Relaxed structures from a DFT study of these cases:
- an O vacancy with added 2 H near the interface of HfO2 on GaN(0001)
- an O vacancy near the interface of HfO2 on GaN(0001)

They can include metastable forms and reference structures, such as a clean host or a free molecule. Learned potentials proposed many of the starting structures, and made any amorphous part.

A periodic cell (Ga75H6Hf36N75O72, charge +1, net moment 1 μB), relaxed in r2SCAN:
264
Lattice="11.4785 0 0 -0.4415 11.47 0 0.3635 -0.1144 23.3649" pbc="T T T"
N 6.733 0.418 0.075
N 8.956 2.596 0.055
N 5.795 3.376 0.065
N 2.576 3.978 0.102
N 10.989 4.721 0.123
N 4.906 6.377 0.103
N 1.846 7.025 0.142
N 10.266 7.873 0.095
N 1.013 10.25 0.104
N 0.589 1.588 0.151
N 7.016 8.635 0.203
N 4.18 9.342 0.207
N 8.025 5.636 0.261
N 9.343 10.924 0.322
N 3.682 0.975 0.357
Ga 4.386 4.564 0.721
Ga 0.569 8.43 0.713
Ga 8.83 9.077 0.73
Ga 8.497 0.841 0.785
Ga 10.74 2.906 0.8
Ga 7.563 3.786 0.778
Ga 1.269 5.259 0.802
Ga 9.849 6.104 0.823
Ga 5.855 10.078 0.848
Ga 2.813 10.591 0.768
Ga 5.408 1.624 0.869
Ga 2.259 2.198 0.892
Ga 6.646 6.856 0.942
Ga 3.572 7.601 0.893
Ga -0.323 11.386 0.976
N 8.479 0.754 2.75
N 7.588 3.807 2.749
N 4.456 4.564 2.717
N 0.525 8.383 2.709
N 8.894 9.126 2.726
N 5.392 1.533 2.801
N 2.279 2.249 2.825
N 10.688 2.993 2.771
N 1.367 5.307 2.759
N 9.789 6.09 2.775
N 6.677 6.845 2.846
N 3.59 7.61 2.817
N 5.837 9.968 2.799
N 2.741 10.658 2.758
N -0.363 11.408 2.874
Ga 6.724 0.266 3.434
Ga 3.621 0.971 3.408
Ga 8.915 2.526 3.409
Ga 5.811 3.326 3.401
Ga 2.707 4.05 3.406
Ga 11.095 4.789 3.414
Ga 8.032 5.577 3.434
Ga 4.901 6.323 3.432
Ga 1.808 7.092 3.404
Ga 10.235 7.882 3.386
Ga 7.141 8.655 3.414
Ga 4.068 9.408 3.408
Ga 0.991 10.132 3.426
Ga 9.32 10.905 3.414
Ga 0.513 1.741 3.461
N 6.713 0.226 5.38
N 3.612 0.976 5.361
N 0.504 1.746 5.4
N 8.912 2.514 5.37
N 5.819 3.296 5.36
N 2.714 4.049 5.365
N 11.1 4.799 5.375
N 8.023 5.576 5.388
N 4.92 6.338 5.38
N 1.823 7.09 5.369
N 10.224 7.865 5.357
N 7.138 8.631 5.371
N 4.057 9.387 5.367
N 0.961 10.142 5.383
N 9.331 10.913 5.372
Ga 8.473 0.734 6.024
Ga 5.38 1.498 5.978
Ga 2.28 2.254 5.985
Ga 10.667 3.026 6.044
Ga 7.594 3.785 6.012
Ga 4.482 4.556 5.995
Ga 1.38 5.31 6.024
Ga 9.793 6.082 6.024
Ga 6.689 6.853 6.015
Ga 3.589 7.61 6.005
Ga 0.501 8.359 6.016
Ga 8.9 9.13 6.02
Ga 5.819 9.905 6.004
Ga 2.732 10.658 5.993
Ga 11.102 11.424 6.001
N 5.386 1.476 7.929
N 2.278 2.249 7.932
N 4.493 4.552 7.942
N 2.724 10.652 7.944
N 11.539 -0.037 7.96
N 8.473 0.722 7.985
N 10.678 3.025 8.008
N 7.611 3.771 7.97
N 1.378 5.301 7.996
N 9.788 6.069 7.99
N 6.681 6.854 7.984
N 3.582 7.604 7.974
N 0.49 8.35 7.977
N 8.893 9.126 7.981
N 5.811 9.893 7.96
Ga 3.607 0.98 8.529
Ga 5.825 3.267 8.526
Ga 0.946 10.148 8.54
Ga 6.703 0.197 8.583
Ga 0.526 1.746 8.619
Ga 2.732 4.022 8.558
Ga 8.013 5.572 8.595
Ga 4.909 6.333 8.601
Ga 1.819 7.086 8.616
Ga 10.199 7.849 8.646
Ga 7.13 8.642 8.643
Ga 4.051 9.388 8.597
Ga 9.343 10.902 8.615
Ga 8.935 2.491 8.658
Ga 11.091 4.797 8.699
N 3.63 0.975 10.465
N 5.829 3.248 10.46
N 2.771 4.002 10.501
N 7.981 5.567 10.549
N 0.939 10.143 10.485
N 6.702 0.178 10.555
N 0.574 1.725 10.586
N 8.944 2.469 10.644
N 4.882 6.332 10.581
N 1.8 7.08 10.611
N 10.18 7.852 10.611
N 7.112 8.665 10.611
N 4.037 9.395 10.563
N 9.349 10.9 10.584
N 11.095 4.809 10.701
Ga 5.386 1.468 11.03
Ga 11.566 -0.051 11.087
Ga 7.58 3.758 11.067
Ga 4.525 4.508 11.121
Ga 6.676 6.871 11.142
Ga 0.462 8.402 11.12
Ga 2.697 10.681 11.069
Ga 8.451 0.666 11.183
Ga 2.354 2.244 11.17
Ga 1.453 5.228 11.151
Ga 3.564 7.632 11.192
Ga 9.713 6.081 11.306
Ga 8.882 9.129 11.34
Ga 5.771 9.92 11.298
Ga 10.755 2.992 11.528
O 5.314 1.554 12.935
O 7.499 3.664 12.95
O 2.151 5.265 12.947
H 8.912 9.27 12.895
O 2.421 11.028 12.851
H 5.284 2.548 13.033
O 4.852 4.141 12.971
O 6.42 6.917 12.988
O 0.615 8.593 13.004
O 11.56 -0.06 13.087
O 8.298 0.542 13.137
O 2.6 2.366 13.061
O 9.231 6.233 13.084
O 3.392 7.902 13.082
O 5.58 10.009 13.175
H 10.222 11.113 13.322
Hf 0.609 2.086 13.943
Hf 8.798 2.418 13.904
Hf 1.565 7.015 13.87
Hf 6.479 5.132 14.091
Hf 3.769 0.829 14.204
Hf 5.146 8.055 14.172
Hf 3.361 4.338 14.365
Hf 1.242 10.108 14.362
O 4.714 6.04 14.579
O 11.467 5.981 14.677
Hf 6.886 11.054 14.724
O 1.772 0.765 14.963
O 9.084 4.075 15.006
Hf 9.469 6.166 15.006
O 6.868 8.964 14.951
O 1.436 3.462 15.126
O 3.039 10.493 15.213
O 10.444 1.819 15.32
O 2.437 5.918 15.433
O 5.528 0.443 15.493
O 7.761 1.695 15.549
O 3.906 2.518 15.494
O 1.511 8.267 15.47
O 7.474 6.276 15.586
O 6.007 4.079 15.744
O 11.319 10.117 15.774
O 8.608 10.703 15.851
O 4.319 8.425 16.09
O 9.718 7.915 16.241
Hf 0.71 4.961 16.348
Hf 7.881 8.832 16.646
Hf 10.778 0.184 16.663
Hf 6.01 2.241 16.707
Hf 9.394 3.124 16.885
O 10.02 5.233 16.881
Hf 4.22 10.436 16.861
Hf 3.013 7.164 16.978
O 6.285 10.243 17.04
Hf 2.525 2.26 17.157
Hf 0.012 8.585 17.215
O 4.686 5.885 17.287
O 2.46 4.376 17.355
Hf 6.7 5.479 17.428
O 0.893 1.139 17.543
O 11.455 3.494 17.504
O 0.73 6.603 17.529
O 7.557 3.48 17.558
O 3.575 0.541 17.734
O 6.899 7.536 17.894
O 2.069 8.925 17.858
O 9.822 1.418 18.022
O 4.443 2.857 18.139
O 10.656 10.213 18.183
O 6.139 0.927 18.33
O 8.215 9.593 18.649
Hf 3.86 4.787 18.805
O 8.426 5.85 18.807
O 4.478 9.822 18.812
Hf 10.392 5.686 18.865
O 3.099 6.755 19.035
O 10.471 7.71 19.109
Hf 6.418 10.593 19.139
Hf 11.523 2.257 19.181
O 2.104 2.726 19.291
O 5.89 4.878 19.256
O 10.107 3.758 19.577
Hf 4.364 1.16 19.656
Hf 7.905 7.625 19.725
Hf 2.889 8.93 19.709
Hf 9.674 10.491 19.944
O 11.44 0.567 20.302
O 8.392 0.184 20.416
O 6.453 8.954 20.444
O 2.412 10.723 20.381
O 5.756 0.066 20.728
O 5.586 2.515 20.698
O 1.393 5.134 20.732
O 1.38 7.905 20.839
O 3.923 4.713 20.952
O 10.085 5.924 21.049
O 9.061 8.76 20.994
O 4.026 7.917 21.11
O 7.959 3.444 21.249
Hf 6.168 4.429 21.18
O 6.909 6.48 21.175
O 11.195 9.879 21.24
O 2.981 1.523 21.302
O 11.666 2.865 21.261
Hf 10.868 7.855 21.315
Hf 2.133 3.363 21.448
Hf 7.134 1.354 21.505
Hf 2.656 6.454 21.454
Hf 1.477 -0.053 21.62
Hf 10.003 3.944 21.649
Hf 5.797 8.043 22.073
H 8.286 5.763 22.636
H 4.009 0.964 22.705
H 9.802 10.811 22.675

A periodic cell (Ga75H6Hf36N75O72, charge +1, net moment 1 μB), relaxed in r2SCAN:
264
Lattice="11.4785 0 0 -0.4415 11.47 0 0.3635 -0.1144 23.3649" pbc="T T T"
N 6.725 0.433 0.063
N 8.954 2.617 0.057
N 5.784 3.401 0.064
N 2.571 3.994 0.104
N 10.984 4.736 0.12
N 4.895 6.4 0.114
N 1.841 7.039 0.145
N 10.259 7.886 0.086
N 1.006 10.264 0.101
N 0.585 1.609 0.151
N 7.013 8.652 0.2
N 4.172 9.36 0.208
N 8.017 5.652 0.257
N 9.337 10.941 0.315
N 3.679 0.993 0.357
Ga 4.378 4.586 0.726
Ga 0.56 8.443 0.709
Ga 8.829 9.092 0.727
Ga 8.491 0.861 0.775
Ga 10.736 2.926 0.802
Ga 7.556 3.802 0.776
Ga 1.261 5.274 0.804
Ga 9.843 6.118 0.818
Ga 5.851 10.094 0.847
Ga 2.807 10.61 0.768
Ga 5.404 1.645 0.862
Ga 2.255 2.213 0.894
Ga 6.641 6.873 0.942
Ga 3.561 7.619 0.9
Ga -0.329 11.407 0.973
N 8.475 0.772 2.742
N 7.584 3.824 2.747
N 4.452 4.583 2.721
N 0.521 8.402 2.707
N 8.892 9.145 2.723
N 5.39 1.551 2.796
N 2.278 2.267 2.825
N 10.685 3.012 2.773
N 1.363 5.326 2.76
N 9.785 6.109 2.771
N 6.673 6.865 2.845
N 3.585 7.63 2.823
N 5.834 9.987 2.798
N 2.738 10.677 2.757
N -0.366 11.426 2.87
Ga 6.723 0.285 3.432
Ga 3.619 0.989 3.407
Ga 8.912 2.543 3.406
Ga 5.807 3.344 3.398
Ga 2.703 4.068 3.407
Ga 11.09 4.808 3.412
Ga 8.03 5.596 3.43
Ga 4.898 6.343 3.433
Ga 1.803 7.111 3.406
Ga 10.232 7.9 3.384
Ga 7.14 8.674 3.413
Ga 4.065 9.428 3.41
Ga 0.988 10.15 3.424
Ga 9.317 10.924 3.41
Ga 0.511 1.759 3.458
N 6.714 0.246 5.38
N 3.612 0.995 5.362
N 0.505 1.766 5.395
N 8.91 2.531 5.37
N 5.817 3.314 5.357
N 2.712 4.069 5.366
N 11.099 4.819 5.372
N 8.021 5.596 5.384
N 4.92 6.359 5.381
N 1.821 7.112 5.37
N 10.223 7.885 5.356
N 7.138 8.651 5.37
N 4.057 9.409 5.368
N 0.962 10.163 5.379
N 9.331 10.933 5.37
Ga 11.546 -0.025 5.997
Ga 8.475 0.75 6.027
Ga 5.38 1.517 5.977
Ga 2.279 2.273 5.986
Ga 10.669 3.045 6.038
Ga 7.591 3.806 6.005
Ga 4.481 4.576 5.994
Ga 1.378 5.33 6.022
Ga 9.792 6.102 6.02
Ga 6.689 6.874 6.015
Ga 3.589 7.631 6.005
Ga 0.5 8.383 6.017
Ga 8.899 9.15 6.02
Ga 5.819 9.924 6.003
Ga 2.731 10.678 5.998
N 5.389 1.495 7.928
N 2.277 2.269 7.932
N 4.495 4.571 7.94
N 11.547 -0.012 7.95
N 8.479 0.735 7.997
N 10.682 3.045 8
N 7.608 3.794 7.963
N 1.378 5.322 7.992
N 9.787 6.088 7.985
N 6.683 6.877 7.984
N 3.585 7.627 7.973
N 0.49 8.378 7.977
N 8.895 9.147 7.982
N 5.813 9.913 7.961
N 2.727 10.673 7.95
Ga 3.608 1.003 8.532
Ga 5.825 3.286 8.525
Ga 6.699 0.214 8.58
Ga 0.525 1.765 8.632
Ga 8.938 2.522 8.634
Ga 2.731 4.041 8.556
Ga 8.013 5.594 8.591
Ga 4.911 6.353 8.598
Ga 1.82 7.109 8.607
Ga 10.2 7.867 8.64
Ga 7.132 8.665 8.649
Ga 4.055 9.409 8.603
Ga 0.945 10.179 8.554
Ga 9.371 10.917 8.617
Ga 11.092 4.816 8.693
N 3.636 1.001 10.467
N 5.832 3.265 10.46
N 2.772 4.024 10.497
N 7.981 5.584 10.546
N 0.939 10.179 10.494
N 6.707 0.197 10.57
N 0.569 1.756 10.588
N 8.945 2.499 10.624
N 4.885 6.349 10.575
N 1.801 7.104 10.595
N 10.182 7.865 10.603
N 7.115 8.687 10.621
N 4.051 9.416 10.572
N 9.387 10.914 10.59
N 11.093 4.829 10.693
Ga 5.386 1.491 11.046
Ga 8.48 0.691 11.056
Ga 7.579 3.78 11.064
Ga 4.525 4.526 11.117
Ga 1.449 5.254 11.136
Ga 6.676 6.888 11.142
Ga 0.464 8.429 11.098
Ga 2.703 10.703 11.064
Ga 11.593 -0.015 11.214
Ga 2.349 2.266 11.169
Ga 3.563 7.648 11.181
Ga 9.715 6.097 11.303
Ga 8.894 9.142 11.338
Ga 5.778 9.937 11.33
Ga 10.749 3.019 11.529
O 2.115 5.279 12.929
H 8.922 9.254 12.893
O 2.49 11.032 12.852
O 5.357 1.546 12.958
O 7.494 3.652 12.95
O 4.846 4.143 12.965
O 6.412 6.912 12.985
O 0.598 8.618 12.978
O 0.229 0.077 13.122
O 8.501 0.389 13.146
O 2.582 2.38 13.062
H 5.327 2.537 13.065
O 9.217 6.223 13.082
O 3.384 7.891 13.069
O 5.591 10.041 13.221
H 8.897 11.358 13.225
Hf 0.562 1.987 13.92
Hf 1.546 7.049 13.867
Hf 8.784 2.462 13.961
Hf 6.461 5.135 14.09
Hf 3.761 0.819 14.217
Hf 5.116 8.024 14.178
Hf 3.305 4.314 14.32
Hf 1.145 10.186 14.294
O 4.711 6.027 14.583
O 11.459 5.968 14.65
Hf 6.763 10.982 14.882
O 9.077 4.069 15.043
Hf 9.473 6.174 15.002
O 6.859 8.891 14.96
O 1.846 0.845 15.076
O 1.441 3.425 15.151
O 2.961 10.454 15.192
O 7.637 1.621 15.431
O 10.397 1.837 15.374
O 2.431 5.912 15.402
O 5.42 0.415 15.547
O 3.952 2.554 15.48
O 1.426 8.275 15.452
O 7.487 6.281 15.601
O 6.051 4.091 15.759
O 11.316 10.162 15.793
O 8.563 10.679 15.891
O 4.28 8.386 16.069
O 9.729 7.917 16.233
Hf 0.716 4.954 16.318
Hf 7.877 8.763 16.646
Hf 10.726 0.178 16.679
Hf 5.958 2.24 16.695
O 10.048 5.252 16.877
Hf 4.088 10.381 16.857
Hf 9.433 3.156 16.959
Hf 2.999 7.108 16.987
O 6.223 10.241 16.952
Hf 2.483 2.248 17.076
Hf 0.04 8.594 17.186
O 4.674 5.854 17.291
O 2.453 4.378 17.351
Hf 6.69 5.449 17.425
O 11.477 3.524 17.545
O 0.782 6.614 17.486
O 0.858 1.145 17.556
O 7.563 3.447 17.551
O 3.532 0.533 17.731
O 2.125 8.944 17.82
O 6.849 7.52 17.901
O 9.807 1.433 18.053
O 4.429 2.843 18.11
O 10.634 10.205 18.185
O 6.133 0.932 18.324
O 8.174 9.581 18.623
Hf 3.843 4.751 18.811
O 8.444 5.871 18.785
O 4.478 9.789 18.799
Hf 10.416 5.694 18.868
O 3.093 6.736 19.047
O 10.574 7.701 19.098
Hf 6.381 10.592 19.101
Hf 11.537 2.253 19.195
O 2.128 2.725 19.299
O 5.886 4.854 19.254
Hf 4.319 1.171 19.633
O 10.086 3.749 19.561
Hf 7.843 7.611 19.732
Hf 2.887 8.912 19.708
Hf 9.653 10.48 19.933
O 11.416 0.562 20.315
O 8.363 0.162 20.398
O 2.387 10.709 20.357
O 6.432 8.968 20.453
O 5.72 0.057 20.698
O 5.551 2.508 20.697
O 1.388 5.132 20.734
O 1.389 7.905 20.851
O 9.054 8.728 20.945
O 3.917 4.702 20.959
O 10.079 5.917 21.04
O 4.021 7.913 21.113
O 7.941 3.422 21.239
Hf 6.154 4.41 21.184
O 6.876 6.475 21.177
O 11.169 9.871 21.24
O 2.958 1.503 21.308
O 11.656 2.874 21.259
Hf 10.872 7.848 21.297
Hf 7.103 1.329 21.476
Hf 2.127 3.357 21.456
Hf 2.659 6.444 21.461
Hf 1.467 -0.067 21.612
Hf 9.984 3.938 21.639
Hf 5.779 8.059 22.085
H 8.278 5.778 22.632
H 3.997 0.978 22.705
H 9.801 10.829 22.668

A periodic cell (Ga75H6Hf36N75O72, charge +2), relaxed in r2SCAN:
264
Lattice="11.4785 0 0 -0.4415 11.47 0 0.3635 -0.1144 23.3649" pbc="T T T"
N 8.947 2.599 0.04
N 6.73 0.423 0.073
N 0.588 1.598 0.133
N 5.792 3.385 0.053
N 2.568 3.985 0.105
N 10.983 4.723 0.108
N 4.897 6.385 0.108
N 10.263 7.877 0.098
N 1.007 10.256 0.103
N 1.84 7.03 0.153
N 7.014 8.641 0.206
N 4.173 9.347 0.212
N 8.02 5.642 0.26
N 9.339 10.929 0.322
N 3.676 0.981 0.353
Ga 4.381 4.57 0.724
Ga 0.564 8.437 0.723
Ga 8.828 9.082 0.738
Ga 8.493 0.845 0.787
Ga 10.73 2.911 0.792
Ga 7.561 3.791 0.776
Ga 1.26 5.263 0.81
Ga 9.844 6.105 0.823
Ga 2.806 10.598 0.771
Ga 5.403 1.629 0.865
Ga 2.254 2.203 0.895
Ga 6.644 6.86 0.947
Ga 3.563 7.606 0.906
Ga 5.852 10.085 0.853
Ga -0.328 11.395 0.973
N 7.583 3.809 2.747
N 4.45 4.566 2.718
N 0.52 8.387 2.716
N 8.891 9.129 2.731
N 8.475 0.757 2.75
N 5.386 1.536 2.797
N 2.273 2.251 2.826
N 10.683 2.996 2.766
N 1.36 5.31 2.764
N 9.786 6.091 2.774
N 6.673 6.847 2.849
N 3.584 7.612 2.826
N 5.833 9.97 2.801
N 2.736 10.661 2.76
N -0.367 11.414 2.87
Ga 6.719 0.269 3.433
Ga 3.616 0.974 3.409
Ga 8.911 2.529 3.409
Ga 5.806 3.328 3.398
Ga 2.701 4.052 3.409
Ga 11.088 4.79 3.417
Ga 8.029 5.579 3.435
Ga 4.897 6.325 3.436
Ga 1.801 7.095 3.411
Ga 10.23 7.882 3.391
Ga 7.138 8.657 3.418
Ga 4.063 9.411 3.411
Ga 0.985 10.136 3.429
Ga 9.318 10.907 3.415
Ga 0.506 1.744 3.462
N 6.708 0.226 5.379
N 3.606 0.976 5.365
N 0.498 1.747 5.404
N 8.907 2.514 5.373
N 5.814 3.296 5.358
N 2.707 4.049 5.371
N 11.095 4.798 5.38
N 8.021 5.576 5.391
N 4.917 6.339 5.383
N 1.817 7.09 5.376
N 10.219 7.861 5.364
N 7.135 8.631 5.375
N 4.052 9.386 5.369
N 0.953 10.142 5.387
N 9.329 10.912 5.376
Ga 8.469 0.731 6.019
Ga 5.377 1.498 5.973
Ga 2.273 2.253 5.988
Ga 10.662 3.027 6.045
Ga 7.587 3.786 6.008
Ga 4.478 4.557 5.992
Ga 1.373 5.31 6.028
Ga 9.789 6.08 6.032
Ga 6.685 6.852 6.016
Ga 3.584 7.609 6.007
Ga 0.496 8.359 6.021
Ga 8.897 9.128 6.022
Ga 5.814 9.904 6.002
Ga 2.726 10.655 5.99
Ga 11.098 11.425 6.005
N 5.383 1.475 7.926
N 2.27 2.245 7.942
N 4.488 4.551 7.941
N 2.719 10.643 7.943
N 11.537 -0.035 7.972
N 8.468 0.714 7.983
N 10.67 3.025 8.017
N 7.601 3.77 7.97
N 1.369 5.298 8.007
N 9.787 6.061 8.006
N 6.679 6.851 7.988
N 3.576 7.6 7.979
N 0.484 8.346 7.987
N 8.893 9.121 7.987
N 5.806 9.889 7.96
Ga 3.607 0.968 8.512
Ga 5.815 3.266 8.522
Ga 0.943 10.144 8.543
Ga 6.698 0.192 8.575
Ga 0.514 1.748 8.622
Ga 8.92 2.487 8.638
Ga 2.729 4.024 8.553
Ga 8.009 5.568 8.597
Ga 4.906 6.33 8.599
Ga 1.815 7.083 8.62
Ga 7.127 8.64 8.64
Ga 4.048 9.383 8.596
Ga 9.339 10.898 8.616
Ga 11.089 4.791 8.715
Ga 10.194 7.844 8.655
N 3.632 0.953 10.45
N 5.815 3.245 10.461
N 2.771 3.997 10.499
N 0.935 10.14 10.493
N 6.695 0.173 10.552
N 0.552 1.74 10.613
N 8.916 2.457 10.625
N 7.977 5.559 10.558
N 4.878 6.327 10.581
N 1.797 7.072 10.624
N 10.176 7.836 10.628
N 7.111 8.664 10.611
N 4.035 9.388 10.567
N 9.349 10.896 10.59
N 11.098 4.783 10.748
Ga 5.383 1.464 11.019
Ga 2.363 2.224 11.101
Ga 7.562 3.752 11.06
Ga 4.519 4.51 11.132
Ga 6.67 6.872 11.133
Ga 0.457 8.396 11.126
Ga 2.695 10.668 11.073
Ga 11.122 11.414 11.095
Ga 8.441 0.653 11.175
Ga 1.468 5.225 11.167
Ga 3.566 7.627 11.193
Ga 9.702 6.07 11.331
Ga 8.878 9.123 11.346
Ga 5.768 9.916 11.293
Ga 10.669 2.962 11.493
O 5.307 1.567 12.926
H 8.907 9.267 12.902
O 2.433 11.01 12.864
O 2.538 2.298 12.995
H 5.279 2.562 13.029
O 7.508 3.647 12.955
O 4.864 4.158 12.983
O 2.192 5.234 12.969
O 6.412 6.934 12.981
O 0.619 8.574 13.012
O 8.32 0.554 13.134
O 9.185 6.199 13.11
O 3.395 7.903 13.086
O 11.153 11.404 13.096
O 5.588 10.03 13.178
H 10.262 11.117 13.356
Hf 8.79 2.422 13.918
Hf 1.582 6.987 13.859
Hf 0.747 2.037 13.98
Hf 6.53 5.163 14.076
Hf 3.81 0.801 14.201
Hf 5.146 8.077 14.177
Hf 1.264 10.064 14.365
Hf 3.466 4.387 14.453
O 4.755 6.072 14.6
O -0.001 5.957 14.661
Hf 6.901 11.041 14.715
O 1.8 0.757 15.025
O 9.092 4.066 15.026
Hf 9.492 6.169 15.028
O 6.879 8.959 14.95
O 1.495 3.466 15.102
O 10.503 1.788 15.198
O 3.067 10.486 15.211
O 2.456 5.938 15.436
O 5.553 0.449 15.483
O 7.783 1.719 15.534
O 3.913 2.494 15.481
O 1.526 8.258 15.465
O 7.493 6.264 15.6
O 5.959 4.08 15.695
O -0.145 10.114 15.764
O 8.614 10.699 15.841
O 4.329 8.434 16.1
O 9.724 7.912 16.25
Hf 0.728 4.95 16.344
Hf 10.777 0.175 16.647
Hf 5.986 2.254 16.705
Hf 7.882 8.829 16.657
Hf 9.382 3.153 16.914
O 10.052 5.226 16.894
Hf 4.241 10.441 16.872
Hf 3.011 7.181 16.988
O 6.299 10.248 17.035
Hf 2.516 2.243 17.166
Hf 0.024 8.59 17.226
O 2.484 4.367 17.325
O 4.671 5.88 17.28
O 11.492 3.426 17.42
Hf 6.673 5.503 17.433
O 7.531 3.512 17.538
O 0.742 6.595 17.514
O 0.898 1.096 17.55
O 3.584 0.543 17.733
O 6.866 7.55 17.894
O 2.063 8.931 17.867
O 9.809 1.428 17.973
O 4.45 2.861 18.13
O 10.63 10.222 18.159
O 6.142 0.924 18.312
O 8.207 9.585 18.656
Hf 3.847 4.786 18.815
O 8.432 5.895 18.791
O 4.482 9.824 18.814
Hf 10.394 5.74 18.869
O 3.098 6.755 19.035
O 10.547 7.752 19.105
Hf 6.421 10.6 19.145
Hf 11.528 2.256 19.158
O 2.093 2.742 19.267
O 5.878 4.896 19.259
O 10.119 3.776 19.508
Hf 4.373 1.162 19.663
Hf 7.86 7.636 19.746
Hf 2.891 8.931 19.723
Hf 9.676 10.484 19.94
O 11.441 0.566 20.278
O 8.4 0.187 20.409
O 2.422 10.726 20.395
O 6.437 8.97 20.462
O 5.766 0.074 20.726
O 5.598 2.517 20.689
O 1.403 5.136 20.735
O 1.392 7.909 20.858
O 3.923 4.702 20.959
O 10.096 5.931 21.029
O 9.062 8.744 20.981
O 4.027 7.911 21.11
O 11.648 2.868 21.23
O 7.965 3.455 21.229
Hf 6.16 4.432 21.188
O 6.894 6.483 21.184
O 11.188 9.887 21.243
O 2.977 1.539 21.28
Hf 10.878 7.863 21.327
Hf 7.147 1.363 21.509
Hf 2.118 3.368 21.466
Hf 2.663 6.454 21.475
Hf 1.474 -0.047 21.618
Hf 10 3.949 21.623
Hf 5.782 8.052 22.099
H 8.28 5.769 22.635
H 4.005 0.968 22.701
H 9.794 10.815 22.674
